Computed values

ordered Nb0.5Ta0.5C (R3m, #160) by PBE => electronic density of states near the Fermi level (within about 0.2 eV) 0.438 states/eV per atom, average band velocity magnitude at EF 5.213 10⁵ m/s
SnMoSe4 (P-6m2, #187) by optB88-vdW => electronic density of states near the Fermi level (within about 0.2 eV) 0.316 states/eV per atom, Voigt–Reuss–Hill shear modulus 14.32 GPa, isotropic Young's modulus in the Voigt–Reuss–Hill (VRH) scheme 38.38 GPa, elastic tensor component C11 109.0 GPa, elastic tensor component C12 36.39 GPa, elastic tensor component C13 19.41 GPa